HISS run on a Ge dangling bond (backed by two Ge and one Si) with N in place of the Ge near the interface of SiO2 on relaxed Si0.25Ge0.75(001), 0.5 Å into the Si0.25Ge0.75 from interface 2 (remark: one site in one model; not checked against measurements) finished: passivation reaction energy (negative if exothermic) exchanging atoms with N2 molecules and Ge (Fermi level at mid-gap of Si0.25Ge0.75) = -0.07 eV